Calculated properties

According to HSE, orthorhombic La4O4S2Se (space group Amm2) (temperature: 300) has a BTE-predicted c-direction phonon thermal conductivity κph at 300 K in HSE06 of 3.78 W/m-K. At the the Boltzmann equation for a metal (on r2SCAN's electron-phonon coupling, with PBEsol's spin-orbit correction) level, tetragonal SbZr2 (space group I4/mmm) shows an electron mean free path λ at 300 K (r2SCAN, with any SOC correction) of 5.4 nm, a phonon contribution to the electrical resistivity at 300 K of 37.37 μΩ cm, an electrical resistivity of a square nanowire 8 nm wide at 300 K (r2SCAN, with any SOC correction) of 48.4 μΩ cm, an electron Drude lifetime τD at T = 300 K from r2SCAN, with spin–orbit correction if any of 10.1 fs, a ρ_max/ρ_min over directions (r2SCAN, SOC-corrected where applicable) of 2.42 and a phonon-limited resistivity at 300 K along the most conductive direction (r2SCAN, with any spin-orbit correction) of 30.07 μΩ cm.